First-principles data

When the lutetium-carbon pair (Lu_{Hf}–C_{O}) in monoclinic hafnium oxide (P2_1/c, No. 14) (global-minimum configuration found for each charge state) is calculated with HSE06 (remark: not checked against measurements), the lowest diagonal component of the elastic dipole tensor in its principal axes, for charge state +3 and a Fermi level at the valence band edge (positive if it swells the crystal) is 5.9 eV, the intermediate principal value of the elastic dipole tensor (positive = expansive) for charge state +3, Fermi level at the VBM is 15.2 eV and the elastic dipole tensor, max. principal value (q = +3, EF at VBM, > 0 for expansion) is 22.7 eV. When the sulfur-lithium pair (S_{N}–Li_{Ga}) in α-gallium nitride (global-minimum configuration found for each charge state) is calculated with r2SCAN (remark: not checked against measurements), the lowest diagonal component of the elastic dipole tensor in its principal axes, for charge state -1 and a Fermi level at the valence band edge (positive if it swells the crystal) is 11.4 eV, the intermediate principal value of the elastic dipole tensor (positive = expansive) for charge state -1, Fermi level at the VBM is 12.4 eV and the elastic dipole tensor, max. principal value (q = -1, EF at VBM, > 0 for expansion) is 15.5 eV. We ran DD-r2SCAN on the vacancy-germanium pair (Va_{Al}–Ge_{Al}) in α-alumina (global-minimum configuration found for each charge state) (remark: not checked against measurements) and found that its lowest diagonal component of the elastic dipole tensor in its principal axes, for charge state -2 and a Fermi level at the valence band edge (positive if it swells the crystal) is 1.5 eV, its intermediate principal value of the elastic dipole tensor (positive = expansive) for charge state -2, Fermi level at the VBM is 11.5 eV and its elastic dipole tensor, max. principal value (q = -2, EF at VBM, > 0 for expansion) is 11.5 eV. We ran DD-r2SCAN on C on Si's site next to N on O's site in alpha-quartz SiO2 (P3221) (in its lowest form at each charge) (remark: not checked against measurements) and found that its lowest diagonal component of the elastic dipole tensor in its principal axes, for charge state -1 and a Fermi level at the valence band edge (positive if it swells the crystal) is -8.4 eV, its intermediate principal value of the elastic dipole tensor (positive = expansive) for charge state -1, Fermi level at the VBM is -5.6 eV and its elastic dipole tensor, max. principal value (q = -1, EF at VBM, > 0 for expansion) is -2.9 eV.